DFT results

compound  symmetry  functional  reflectivity (450 nm) [%]  reflectivity (550 nm) [%]  reflectivity (633 nm) [%]  reflectivity (650 nm) [%]
Mg3RhCu2In3  P-62m  DFT (r2SCAN)  67  64  65  68
tetragonal AlGa4Zn3Sr2  P-4m2  DFT (r2SCAN)  54  56  54  53
monoclinic Au6Pd2Zr  C2/m  DFT (r2SCAN)  58  54  53  53
hexagonal Pt3Y5  P63/mcm  DFT (r2SCAN)  50  56  59  60
rhombohedral Ir3Mg13  R-3c  DFT (r2SCAN)  53  55  50  50
Ba2PdCuSn4  Amm2  DFT (r2SCAN)  41  46  47  48
In5Bi  Cmmm  DFT (r2SCAN)  84  83  82  82
trigonal AlPtBiO6  P-31c  DFT (r2SCAN)  17  17  18  19